DFT results

[r2SCAN+U+rVV10] K₂Ni(CO₃)₂·4H₂O (space group P2₁/c, no. 14) (remark: without LO-TO splitting): top optical phonon = 3422 cm-1
[r2SCAN meta-GGA] ScGaO₃ (space group P6₃/mmc, no. 194) (remark: without LO-TO splitting): top optical phonon = 692 cm-1